First-principles data

According to SevenNet-l3i5 (machine-learned potential), epsilon-ZrH2 (I4/mmm, #139) has a shear modulus (Hill average) of 17.77 GPa, a Young's modulus (Hill average) of 51.13 GPa, an elastic constant C11 of 194.2 GPa, an elastic constant C12 of 128.6 GPa, an elastic constant C13 of 122.6 GPa and an elastic constant C33 of 146.6 GPa. According to vdW-DF-C09, MgCdZn2O4 (Pm) has a calculated band gap of 0.86 eV. According to PBE, a 2D sheet of Hf1 Se2 Te2 Ti1 (-1.2% in-plane uniaxial strain perpendicular to the shortest lattice vector) has a work function of 4.94 eV. At the optB88-vdW level, trigonal Hf1 S4 Ti1 (P-3m1, #164) (under uniaxial strain of +1.2% in the [0001] direction) shows a calculated smallest direct gap of 0.540 eV. At the WC level, rhombohedral In1 N4 Sc3 (R-3m, #166) shows a calculated smallest direct gap of 1.597 eV. According to EAM (force field), Co2NiCu2 (R3m) has a bulk modulus of 146 GPa. At the HSE06@PBE level, trigonal Al2 Ga1 P3 (P3m1, #156) shows a calculated smallest direct gap of 2.978 eV. At the HSE06@PBE level, monoclinic Ge3 N8 Si3 (Pm, #6) (+2.4% (100) biaxial strain) shows a calculated smallest direct gap of 4.241 eV. At the PBEsol level, tetragonal Mo1 O12 W3 (I4mm, #107) (+2.4% (001) biaxial strain) (remark: doubtful: the gap is so narrow that the bands may be inverted) shows a mean electron mass of 0.23 m_e. According to LDA (VWN), Mn6SiSnC2 (P4/mmm) (on the lattice of Mn6GaSnC2) has a net moment of 0.56 μB/atom. According to PET-OMat-S (machine-learned potential), CdHg2Te3 (Imm2) (-3% biaxial strain in the (010) plane) has an energy relative to the unstrained cell of 12.24 meV/atom and a mean in-plane stress, positive in tension of -1.802 GPa. At the HSE06 level, 2H-CuInO2 (+3.6% (0001) biaxial strain) shows a calculated band gap of 1.39 eV.